When Hg incorporated on the Zn sublattice (HgZn) in CdZnSeTe (space group I212121) (1 out of 8) is calculated with GGA-PBEsol, the substitutional energy is 0.76 eV.

When ZrTiTa2Sn2Te12 (space group P1) is calculated with rVV10, the Ti–neighbour distance averaged over the 6 closest atoms is 2.826 Å.

When the (100) surface of In5P3Sb2 (space group C2) (4.8 Å film) is calculated with PET-OMAD-S (machine-learned potential), the γ_surf is 0.73 J/m².

When RbCuMnTeS (space group C2221) is calculated with r²SCAN (remark: not the ground state), the maximum site-projected spin moment is 4.291 μ_B and the energy relative to the composition-weighted average of RbCuMnTe2 and RbCuMnS2 in their I-4m2 forms is 21.25 meV/atom.

When the (11-20) face of Ta3Cu2Al3 (space group P3m1) (4.4 Å slab) is calculated with EAM (force field), the γ_surf is 1.29 J/m².

We ran N12 on Cu4AlGa3Se2Te6 (space group P1) (remark: doubtful: it includes the strain energy of another functional's geometry) and found that its energy relative to the composition-weighted average of Cu2Ga2SeTe3 and Cu2Al2SeTe3 in their Cm forms is 0.815 meV/atom.

When a (110) slab of Pd8ZnIn2 (roughly 12 angstroms thick, using the ordered phase's crystallographic axes) is calculated with GGA-PBEsol, the lattice parameter a is 6.174 Å, the lattice parameter b is 7.270 Å, the mean nearest-neighbour distance is 2.651 Å and the distance between the outermost atomic planes is 10.93 Å.

We ran HSE on the (001) face of Y3AlSe2 (space group Immm) (6.3 Å slab) (remark: doubtful: it includes the strain energy of another functional's geometry) and found that its γ_surf is 1.07 J/m².